{"formula": "enargite Cu₃AsS₄", "case": "ε_biax = -1% in the (001) plane", "xc": "PBE", "energy relative to the unstrained cell [meV/atom]": 1.916, "mean in-plane stress, positive in tension [GPa]": -1.515}
{"formula": "orthorhombic Pb₂ZrTiO₆", "sg": "Pmm2", "xc": "HSE06", "calculated smallest direct gap [eV]": 3.712}